Calculated properties

| compound | symmetry | case | method | theoretical energy gap [eV] |
|---|---|---|---|---|
| orthorhombic PbZrO3 | No. 38 | - | DFT-LDA | 2.60 |
| hexagonal CaAuBi | No. 186 | - | r²SCAN | 0.00 |
| FePtAuCu | I-4m2 | - | MS1 | 0.00 |
| orthorhombic ordered Mo0.5W0.5Cr5 | No. 47 | 1 + 1 superlattice | BEEF-vdW | 0.00 |